[HISS] gallium vacancy near the interface of Al2O3 with the As-terminated (001) surface of In0.5Ga0.5As, 2.4 Å into In0.5Ga0.5As from interface 2, lower As-terminated (001) In0.5Ga0.5As against Al2O3, site bonded to 4 As (remark: one site in one model; the defect moves or rebonds away from this site; not converged with the cell's size; the same calculation in HSE06 missed its lab check): transition level above valence band of In0.5Ga0.5As (+3/+1) = 0.15 eV